{"formula": "Si", "case": "indium-silicon pair (In(Si)–Si(i)), charge 0, spin 1/2, about Cs symmetry, nucleus: In with 5 Si at 2.44 to 2.79 Å, part of the defect, 2.52 Å from the atom with the most spin", "xc": "DFT-HSE06", "remark": "probably depends on the cell's size", "spin density integrated over the atom's Voronoi cell [electrons]": 0.034, "integrated s spin density inside the atomic PAW sphere [electrons]": 0.002, "p-orbital spin population in the atom's PAW sphere [electrons]": 0.028, "Nd↑ − Nd↓ in the atom's PAW sphere [electrons]": 0.004}